wurtzite AlN (space group P6₃mc, no. 186), Ge–Si complex (Ge_Al–Si_Al), charge +1, spin 1/2, about Cs symmetry, nucleus: Al with 4 N at 1.88 to 1.90 Å, 3.16 Å from the atom with the most spin, mean of 2 alike
functional: DD-PBE0 on HSE06 geometries
remark: this charge is never the stable one; the sign means little, as η is near 1
quadrupole coupling eQVzz/h of ²⁷Al: -2.26 MHz

alpha-Al₂O₃, N–Zr complex (N_O–Zr_Al), charge -1, spin 1/2, about C1 symmetry, nucleus: Al with 6 O at 1.84 to 2.00 Å, 3.47 Å from the atom with the most spin
functional: PBEsol on HSE06 geometries
quadrupole coupling eQVzz/h of ²⁷Al: -6.61 MHz
net spin on the atom (in its Voronoi cell): 0.005 electrons